Simulation summary

With DFT-HSE06, we obtain for the Zr_{Ti} defect in Ti2Zn5Sn in Pbam (1 in 8) a substitution energy E_sub of -0.4 eV.